Formula	Symmetry	Theory	E_form [eV/atom]
rhombohedral Cr₂O₆SbTl	R3̄, rhombohedral	r2SCAN+rVV10	-1.89
β-NiZn	Pm-3m	r2SCAN meta-GGA	-0.24
tetragonal O₅S₂Tb₂Ti₂	I4/mmm, tetragonal	DFT (PBE)	-2.91
trigonal Bi₂BrF₆Rb	P3̄m1, trigonal	r2SCAN+rVV10	-2.51